DFT results

single ruthenium adatom on Mo(110) whose surface layer is a quarter Zr / r2SCAN+rVV10 (remark: the added element's arrangement is assumed) / nearest-neighbour distance to Mo at the saddle point for the most facile hop: 2.22 Å / height above the topmost atom of the clean surface at the saddle point of the lowest-barrier hop: 1.61 Å / Bader charge at the saddle point for the most favorable hop: -0.69 e / Hirshfeld spin moment (absolute value) of the diffusing adatom at the top of the lowest hopping barrier: 0.00 μB